Simulation summary

La4 O12 Zr3 [R3̄], nitrogen replacing oxygen (N_O) (4-fold site), 1 out of 24 by r²SCAN+D3(BJ)-ATM (remark: doubtful: it includes the strain energy of another functional's geometry) → substitution energy 5.5 eV